{"compound": "amorphous InGaZnO4", "system": "Ga atom (bonded to 4 O; to 5 O without the defect; 2.84 Å from the defect) at interstitial H (charge +1; as a hydroxyl; nearest metals Zn at 2.2 Å, Zn at 2.4 Å, In at 2.5 Å, Ga at 2.7 Å and Ga at 2.8 Å)", "method": "r2SCAN", "remark": "not checked against measurements; a learned potential made the glass; without the cell's charged background, about 0.2 eV higher per unit of positive charge; with the core hole its sign may differ", "Ga 1s binding energy shift in the initial-state approximation, relative to the Ga mean in the pristine film [eV]": 0.03, "Ga 1s binding energy shift in the initial-state approximation, relative to the same atom without the defect [eV]": -0.08}
{"compound": "amorphous Ga2O3", "system": "Ga atom (bonded to 4 O; to 5 O without the defect; 3.80 Å from the defect) at an O vacancy (charge +2; the missing O was bonded to 3 Ga; nearest metals Ga at 2.1 Å, Ga at 2.4 Å, Ga at 3.0 Å, Ga at 3.2 Å and Ga at 3.5 Å)", "method": "r2SCAN", "remark": "not checked against measurements; a learned potential made the glass; the structure isn't a minimum in HSE06; includes a lasting rearrangement of the glass; without the cell's charged background, about 0.2 eV higher per unit of positive charge; with the core hole its sign may differ", "Ga 1s binding energy shift in the initial-state approximation, relative to the Ga mean in the pristine film [eV]": 0.27, "Ga 1s binding energy shift in the initial-state approximation, relative to the same atom without the defect [eV]": 0.17}